{"formula": "MnIr3Al2 (10-10) surface", "sg": "P-3m1, #164", "case": "11.0 Å film", "xc": "DFT-PBEsol", "magnetization M [μB/atom]": 0.62}
{"formula": "Pt3Ni (1 0 0) surface", "sg": "I4/mmm, #139", "case": "3.8 Å film", "xc": "DFT-r2SCAN", "magnetization M [μB/atom]": 0.49}
{"formula": "ZrCo2P2 (1 0 0) surface", "sg": "I4/mmm, #139", "case": "7.3 Å film", "xc": "DFT-HSE06", "magnetization M [μB/atom]": 0.35}
{"formula": "Fe2Al (0001) surface", "sg": "P-3m1, #164", "case": "5.1 Å film", "xc": "DFT (LDA)", "remark": "doubtful", "magnetization M [μB/atom]": 0.00}
{"formula": "ZrMnGe", "sg": "I4/mmm", "xc": "DFT-HSE06", "magnetization M [μB/atom]": 1.32}
{"formula": "Hf4Fe", "sg": "I4/m", "case": "(100) surface, 7.7 Å film", "xc": "DFT-HSE06", "magnetization M [μB/atom]": 0.16}
{"formula": "Mn2Rh3Si", "sg": "Cmmm, #65", "xc": "DFT-r2SCAN", "magnetization M [μB/atom]": 1.54}
{"formula": "FeCoPd4", "sg": "P4/mmm", "xc": "DFT-PBEsol", "magnetization M [μB/atom]": 1.06}
{"formula": "RbMgCrBr6", "case": "thin (11-20)-oriented layer, about 10 Å thick, with I for the outermost Br", "xc": "DFT-r2SCAN", "magnetization M [μB/atom]": 0.33}
{"formula": "AgTl2CrCl6 (0 1 0) surface", "sg": "C2/m, #12", "case": "10.3 Å film", "xc": "DFT-HSE06", "magnetization M [μB/atom]": 0.30}
{"formula": "Cs2TlMnCl6", "sg": "Fm-3m", "case": "(110) surface, 7.5 Å film", "xc": "DFT-r2SCAN", "magnetization M [μB/atom]": 0.40}
{"formula": "YScCr2O8 (1 0 0) surface", "sg": "I-4m2, #119", "case": "3.5 Å film", "xc": "DFT-r2SCAN", "magnetization M [μB/atom]": 0.17}
{"formula": "Cr5Rh", "sg": "P4/mmm", "case": "(101) surface, 10.8 Å film", "xc": "DFT-PBEsol", "remark": "doubtful", "magnetization M [μB/atom]": 0.35}
{"formula": "MnIr2Al4", "case": "thin (0001)-oriented layer, about 13 Å thick (on the ordered crystal's own axes), with Ga for the outermost Al", "xc": "DFT (LDA)", "magnetization M [μB/atom]": 0.44}
{"formula": "CrNi2Rh", "sg": "P4/mmm, #123", "xc": "WC", "magnetization M [μB/atom]": 0.38}
{"formula": "Mn2Co3Si (0 1 0) surface", "sg": "Cmmm, #65", "case": "11.9 Å film", "xc": "DFT-HSE06", "magnetization M [μB/atom]": 1.75}
{"formula": "Ni7Zn3", "sg": "C2/m", "xc": "DFT-HSE06", "magnetization M [μB/atom]": 0.35}
{"formula": "MnPt3Sb8 (0001) surface", "sg": "R-3, #148", "case": "7.4 Å film", "xc": "DFT-PBEsol", "remark": "not the ground state", "magnetization M [μB/atom]": 0.17}
{"formula": "Sc2Mn2Ga2C (1 0 0) surface", "sg": "C2/m, #12", "case": "4.3 Å film", "xc": "DFT-HSE06", "magnetization M [μB/atom]": 1.12}
{"formula": "Mn3Ir2Se8", "sg": "C2/m", "xc": "DFT-PBEsol", "remark": "not the ground state", "magnetization M [μB/atom]": 0.85}
{"formula": "RbHoS2", "sg": "R-3m, #166", "xc": "HLE16", "remark": "not the ground state", "magnetization M [μB/atom]": 1.00}
{"formula": "Fe5Co2Pt2Ni (1 1 0) surface", "sg": "P4mm, #99", "case": "3.8 Å film", "xc": "DFT-HSE06", "magnetization M [μB/atom]": 2.20}
{"formula": "VPd5Cu4 (1 0 1) surface", "sg": "P4/mmm, #123", "case": "11.8 Å film", "xc": "DFT-HSE06", "magnetization M [μB/atom]": 0.25}
{"formula": "PuNiC2 (0 1 0) surface", "sg": "Amm2, #38", "case": "4.5 Å film", "xc": "PBEsol+SOC", "magnetization M [μB/atom]": 1.25}
{"formula": "Co4ZnGa3 (1 1 0) surface", "sg": "P4/mmm, #123", "case": "4.0 Å film", "xc": "DFT-HSE06", "magnetization M [μB/atom]": 0.86}
{"formula": "CsInVCl6", "sg": "P312, #149", "xc": "DFT-PBEsol", "remark": "not the ground state", "magnetization M [μB/atom]": 0.33}
{"formula": "Sr4Ir2CoPt", "sg": "Pm, #6", "xc": "DFT-r2SCAN", "magnetization M [μB/atom]": 0.25}
{"formula": "Ag2MnAlS4", "sg": "C2", "xc": "DFT-r2SCAN", "magnetization M [μB/atom]": 0.50}
{"formula": "RbSmC2O6", "sg": "C2/c", "xc": "DFT-HSE06", "magnetization M [μB/atom]": 0.50}
{"formula": "IrCo5Ni (1 0 0) surface", "sg": "I4mm, #107", "case": "6.3 Å film", "xc": "BLYP", "magnetization M [μB/atom]": 1.33}
{"formula": "Mn2Fe3Al4", "case": "thin (10-10)-oriented layer, about 14 Å thick (on the ordered crystal's own axes)", "xc": "DFT-PBEsol", "magnetization M [μB/atom]": 0.91}
{"formula": "CsRbNiCl5", "sg": "Imm2, #44", "xc": "DFT-HSE06", "magnetization M [μB/atom]": 0.12}